Computed values

amorphous-phase Ga₂O₃, Ga atom (bonded to 4 O; 3.56 Å from the defect) at an O vacancy holding two H (charge +2; as one H on metal and a hydroxyl; the missing O was bonded to 3 Ga; nearest metals Ga at 1.8 Å, Ga at 1.9 Å, Ga at 2.3 Å, Ga at 3.0 Å and Ga at 3.7 Å) | HSE06 on r²SCAN geometries (remark: such values missed their lab check; a learned potential made the glass) | ⁷¹Ga NMR quadrupolar coupling parameter C_Q 37.6 MHz
V segregated at the Σ3 (112)[11̄0] symmetric tilt grain boundary in fcc Cu, areal solute density 1/0.63 nm⁻² | RPBE (remark: only its sign in r2SCAN was checked against measurements) | Δ(2γ_int) per solute atom in the Rice-Wang model, solute in the as-cleaved position (negative = embrittling) 0.30 eV